Computed values

amorphous In-Ga-Zn oxide (In:Ga:Zn = 1:2:1), O atom (neighbours Ga at 1.90 Å (which has 4 O), Zn at 1.96 Å (4 O), Zn at 2.00 Å (4 O); 2.09 Å from the defect) at an O vacancy (charge +1; the missing O was bonded to 1 In and 2 Ga; nearest metals Ga at 1.7 Å, In at 1.8 Å, Ga at 2.8 Å, Zn at 3.3 Å and Ga at 3.4 Å)
functional: HSE06 on r²SCAN geometries
remark: a learned potential made the glass; this form is never the stable one in HSE06
net s spin on the atom (in its PAW sphere): 0.007 electrons
net p spin on the atom (in its PAW sphere): 0.040 electrons

amorphous 1:4:1 indium-gallium-zinc oxide, O atom (neighbours Ga at 1.87 Å (which has 4 O), Ga at 1.89 Å (3 O), Ga at 2.00 Å (4 O); 2.84 Å from the defect) at an O vacancy (charge +1; the missing O was bonded to 3 Ga; nearest metals Ga at 1.7 Å, Ga at 1.9 Å, Ga at 2.6 Å, Zn at 3.4 Å and Ga at 3.4 Å)
functional: LAK on r²SCAN geometries
remark: a learned potential made the glass; this form is never the stable one in HSE06
net s spin on the atom (in its PAW sphere): 0.007 electrons
net p spin on the atom (in its PAW sphere): 0.091 electrons